| crystal | space group | system | method | density of states N(E) averaged over approximately E$_{F}$ ± 0.2 eV [states/eV per atom] |
|---|---|---|---|---|
| Y$_{3}$RhNi | No. 11 | - | r2SCAN | 0.727 |
| WRu2Ga | P4/mmm | (110) surface, 4.2 Å film | r2SCAN+SOC | 0.759 |